## a-InGaZnO (In:Ga:Zn = 2:1:1), O atom (of a hydroxyl; neighbours In at 2.13 Å (which has 4 O), In at 2.39 Å (6 O), In at 2.57 Å (6 O); H at 0.968 Å; 0.97 Å from the defect) at interstitial H (charge +1; as a hydroxyl; nearest metals In at 2.6 Å, In at 2.8 Å, In at 2.8 Å, In at 3.0 Å and Ga at 3.1 Å), broadening = 1 eV, energy calibrated to expt. ZnO peak
r²SCAN with a full core hole results
remark: not checked against measurements; a learned potential made the glass
peak cross-section of the O K-edge absorption (1st of 2 peaks): 1.54 Mb
peak cross-section of the O K-edge absorption (2nd of 2 peaks): 0.49 Mb

## gaseous MoF5(SMe), name: pentafluoro(methanethiolato)molybdenum
ωB97M-V//ωB97X-D3(BJ) results
remark: the ion is at best metastable
change in the cation's energy on relaxing from the neutral's geometry: -0.95 eV